Calculated properties

Formula	Space group	Theory	Result
K2MgS2	Ibam, no. 72	r2SCAN+rVV10	absolute value of the nuclear quadrupole coupling constant of magnesium 3.36 MHz; Mg NQR frequency ν_NQR (highest line) 0.967 MHz; Vzz(S) -1.87 ×10²¹ V/m²; (Vxx − Vyy)/Vzz at the S site 0.15; absolute value of the nuclear quadrupole coupling constant of sulfur 3.14 MHz; S NQR frequency ν_NQR (highest line) 1.58 MHz
BaIr2Ge2	I4/mmm, no. 139	r²SCAN	absolute value of the nuclear quadrupole coupling constant of germanium 15.8 MHz; Ge NQR frequency ν_NQR (highest line) 2.63 MHz
Sr3Mn2NbO9	P-3m1, no. 164	r2SCAN+U	absolute value of the nuclear quadrupole coupling constant of niobium 37.7 MHz; Nb NQR frequency ν_NQR (highest line) 6.26 MHz
Ca2Ru2C3	P21/c, no. 14	r²SCAN	absolute value of the nuclear quadrupole coupling constant of ruthenium 90.4 MHz; Ru NQR frequency ν_NQR (highest line) 25.7 MHz
Cm2GeCl2	P-3m1, no. 164	r2SCAN+rVV10	absolute value of the nuclear quadrupole coupling constant of chlorine 3.82 MHz; Cl NQR frequency ν_NQR (highest line) 1.91 MHz
ordered Hf0.5Zr0.5NbGe	I4mm, no. 107	r²SCAN	absolute value of the nuclear quadrupole coupling constant of zirconium 24.3 MHz; Zr NQR frequency ν_NQR (highest line) 7.30 MHz; Vzz(Nb) 2.19 ×10²¹ V/m²; (Vxx − Vyy)/Vzz at the Nb site 0.01; absolute value of the nuclear quadrupole coupling constant of niobium 17.0 MHz; Nb NQR frequency ν_NQR (highest line) 2.83 MHz
Ta2VC2	R-3m	r²SCAN	absolute value of the nuclear quadrupole coupling constant of vanadium 1.80 MHz; V NQR frequency ν_NQR (highest line) 0.385 MHz; Vzz(C) 0.23 ×10²¹ V/m²; (Vxx − Vyy)/Vzz at the C site 0.00
Rb2Cu2ScS4	C2/m, no. 12	r²SCAN	absolute value of the nuclear quadrupole coupling constant of copper 25.3 MHz; Cu NQR frequency ν_NQR (highest line) 14.5 MHz; Vzz(Sc) 2.31 ×10²¹ V/m²; (Vxx − Vyy)/Vzz at the Sc site 0.17; absolute value of the nuclear quadrupole coupling constant of scandium 12.3 MHz; Sc NQR frequency ν_NQR (highest line) 2.62 MHz
ZnSb2F8	C2/m, no. 12	r2SCAN+rVV10	absolute value of the nuclear quadrupole coupling constant of antimony 392 MHz; Sb NQR frequency ν_NQR (highest line) 117 MHz
Ca2BN2Br	R-3m, no. 166	r²SCAN	absolute value of the nuclear quadrupole coupling constant of boron 3.56 MHz; B NQR frequency ν_NQR (highest line) 1.78 MHz; Vzz(N) -0.44 ×10²¹ V/m²; (Vxx − Vyy)/Vzz at the N site 0.00; absolute value of the nuclear quadrupole coupling constant of nitrogen 0.217 MHz; N NQR frequency ν_NQR (highest line) 0.163 MHz
La2CuGa	P4/mmm, no. 123	r²SCAN	absolute value of the nuclear quadrupole coupling constant of copper 1.26 MHz; Cu NQR frequency ν_NQR (highest line) 0.629 MHz; Vzz(Ga) -4.75 ×10²¹ V/m²; (Vxx − Vyy)/Vzz at the Ga site 0.00; absolute value of the nuclear quadrupole coupling constant of gallium 19.7 MHz; Ga NQR frequency ν_NQR (highest line) 9.83 MHz
ZnNiHfO4	Imma, no. 74	r2SCAN+U	absolute value of the nuclear quadrupole coupling constant of nickel 11.9 MHz; Ni NQR frequency ν_NQR (highest line) 5.95 MHz; Vzz(Hf) 15.3 ×10²¹ V/m²; (Vxx − Vyy)/Vzz at the Hf site 0.72; absolute value of the nuclear quadrupole coupling constant of hafnium 1243 MHz; Hf NQR frequency ν_NQR (highest line) 252 MHz
CsKGa2I8	R-3	r2SCAN+rVV10	absolute value of the nuclear quadrupole coupling constant of potassium 0.244 MHz; K NQR frequency ν_NQR (highest line) 0.122 MHz; Vzz(Ga) -1.01 ×10²¹ V/m²; (Vxx − Vyy)/Vzz at the Ga site 0.00; absolute value of the nuclear quadrupole coupling constant of gallium 4.16 MHz; Ga NQR frequency ν_NQR (highest line) 2.08 MHz
HfTiAs	Pnma, no. 62	r²SCAN	absolute value of the nuclear quadrupole coupling constant of titanium 10.3 MHz; Ti NQR frequency ν_NQR (highest line) 2.13 MHz; Vzz(As) 5.81 ×10²¹ V/m²; (Vxx − Vyy)/Vzz at the As site 0.11; absolute value of the nuclear quadrupole coupling constant of arsenic 43.7 MHz; As NQR frequency ν_NQR (highest line) 21.9 MHz
MnTiO3	R3c, no. 161	r2SCAN+U	absolute value of the nuclear quadrupole coupling constant of titanium 12.1 MHz; Ti NQR frequency ν_NQR (highest line) 2.59 MHz; Vzz(O) -2.06 ×10²¹ V/m²; (Vxx − Vyy)/Vzz at the O site 0.50; absolute value of the nuclear quadrupole coupling constant of oxygen 1.27 MHz; O NQR frequency ν_NQR (highest line) 0.365 MHz
BiSb2Te4	R-3m, no. 166	r2SCAN+rVV10	absolute value of the nuclear quadrupole coupling constant of antimony 87.4 MHz; Sb NQR frequency ν_NQR (highest line) 26.2 MHz
Cs2RbNp3O12	R-3m, no. 166	r²SCAN	absolute value of the nuclear quadrupole coupling constant of rubidium 3.34 MHz; Rb NQR frequency ν_NQR (highest line) 1.67 MHz; Vzz(Np) 113 ×10²¹ V/m²; (Vxx − Vyy)/Vzz at the Np site 0.13
ZrNb2W	P4/mmm, no. 123	r²SCAN	absolute value of the nuclear quadrupole coupling constant of niobium 18.5 MHz; Nb NQR frequency ν_NQR (highest line) 3.09 MHz; Vzz(W) 2.42 ×10²¹ V/m²; (Vxx − Vyy)/Vzz at the W site 0.00
LaSc2Mg	Immm, no. 71	r²SCAN	absolute value of the nuclear quadrupole coupling constant of scandium 7.70 MHz; Sc NQR frequency ν_NQR (highest line) 1.65 MHz; Vzz(Mg) -0.60 ×10²¹ V/m²; (Vxx − Vyy)/Vzz at the Mg site 0.96; absolute value of the nuclear quadrupole coupling constant of magnesium 2.90 MHz; Mg NQR frequency ν_NQR (highest line) 0.772 MHz
C7H7NO4S	P21/c	r2SCAN+rVV10	absolute value of the nuclear quadrupole coupling constant of sulfur 2.90 MHz; S NQR frequency ν_NQR (highest line) 1.49 MHz
NaGa(NH2)4	P21/c, no. 14	r2SCAN+rVV10	absolute value of the nuclear quadrupole coupling constant of gallium 8.71 MHz; Ga NQR frequency ν_NQR (highest line) 4.49 MHz
K2PaCl4F2	C2/m, no. 12	r2SCAN+rVV10	absolute value of the nuclear quadrupole coupling constant of chlorine 6.44 MHz; Cl NQR frequency ν_NQR (highest line) 3.60 MHz; Vzz(F) 1.58 ×10²¹ V/m²; (Vxx − Vyy)/Vzz at the F site 0.55
TiPtZn	P-62m, no. 189	r²SCAN	absolute value of the nuclear quadrupole coupling constant of zinc 13.1 MHz; Zn NQR frequency ν_NQR (highest line) 3.84 MHz
Cs2SrV3F12	C2/m, no. 12	r2SCAN+U	absolute value of the nuclear quadrupole coupling constant of strontium 51.7 MHz; Sr NQR frequency ν_NQR (highest line) 8.34 MHz